When cubic Ag (space group Fm$\bar{3}$m) is calculated with PBEsol on rescaled r²SCAN geometries (remark: not checked against measurements), the bulk ballistic conductance per unit area along [111] at 300 K is 0.881 ×10¹⁵ S/m².
When interstitial Cr complexed with Al at a substitutional site ($\mathrm{Cr_{i}}$–$\mathrm{Al_{Si}}$) in Si (charge 0, spin 5/2, about C3v symmetry, nucleus: Si with 4 Si at 2.36 Å, 4.53 Å from the atom with the most spin, mean of 3 alike) is calculated with DD-PBE0 on HSE06 geometries, the net unpaired spin inside the atomic Voronoi polyhedron is 0.010 electrons.
We ran r²SCAN+rVV10 on InMe3 adsorbed on hydroxylated monoclinic HfO2(001), with 7.6 bridging OH per nm² (0.95 intact molecules per nm²) and found that its net atoms-in-molecules (Bader) charge on the adsorbate is -0.03 e and its ΔE$_{vac}$ on adsorption is 0.19 eV.
When interstitial F in amorphous Ga2O3 (at a site where it rests at charge -1 as a fluoride ion, with F bonded to Ga at 1.94 Å, Ga at 2.13 Å, Fermi level at the conduction band minimum, against ½F2) is calculated with HSE06 (relaxed in HSE06) (remark: a learned potential made the glass; not checked against measurements; one site in one model), the energy required to form the defect in charge state -1 is -3.56 eV.